First-principles data

T′-La₄Ni₃O₈ | r2SCAN+U | largest atomic moment 1.39 μB | magnetisation 0.00 T | lead of parallel spins over the best other order -64 meV per magnetic atom